First-principles data

| crystal | symmetry | method | result |
|---|---|---|---|
| AsOBr | C2 | r²SCAN+rVV10 | dE_g/dP -143 meV/GPa; calculated band-gap deformation potential dE_g/d ln V 1.82 eV; calculated volume deformation potential of the minimum direct band gap 1.82 eV; bulk modulus 12.7 GPa |
| Mg8Pd2Au | Immm | DFT-r2SCAN | C_abs/V of a small sphere in water (400–700 nm) 20 μm²/μm³; C_abs/V of a small sphere in water (700–1350 nm) 2.5 μm²/μm³ |